According to r2SCAN molecular dynamics, one impact of a neutral 75 eV Ar atom on HfO2(-111) (monoclinic, clean surface) (incident along the normal, aimed at a point 0.1 Å from the highest Hf atom, on a line that passes 1.69 Å from O at the top and 0.10 Å from Hf 0.9 Å below the top, slab at 0 K, depths below the host's highest atom, negative above it) (remark: the pseudopotentials make the closest collision's repulsion too high; one trajectory, not a mean) has an E_kin of the slab at 0.7 fs of 0.00 eV, an E_kin of the slab at 4.1 fs of 0.00 eV, an E_kin of the slab at 7.5 fs of 0.00 eV, an E_kin of the slab at 10.9 fs of 0.01 eV, an E_kin of the slab at 14.4 fs of 0.19 eV and an E_kin of the slab at 19.3 fs of 10.82 eV.